First-principles data

| Crystal | System | Method | Remark | Result |
|---|---|---|---|---|
| amorphous SiO2 with 4.1 OH per nm² | reaction O-[C3H9Si]* + Ru(EtCp)2 → O-Ru(EtCp)* + [C3H9Si]EtCp (Ru(EtCp)2 = bis(ethylcyclopentadienyl)ruthenium) at a full inhibitor layer of (dimethylamino)trimethylsilane (bound by SiMe3(NMe2) + H* → SiC3H9* + C2H7N; 2.8 per nm²), 1.45 nm² cell, gas at 10 Pa | transition-state theory on ωB97M-V//r2SCAN+rVV10 | not checked against measurements; from a constrained structure, not a true saddle; one patch of a glass that a learned potential made; the slab has a lower form; with estimated vibrations | log10 of the rate constant of the reaction from the adsorbed state in s⁻¹ (250 °C) -37.4 |
| polar orthorhombic (Pca21) HfO2 | (011) film, equibiaxial strain 0% (tensile positive) | r2SCAN | not checked against measurements | lattice constant a 5.247 Å; lattice constant b 5.030 Å; lattice constant c 5.059 Å |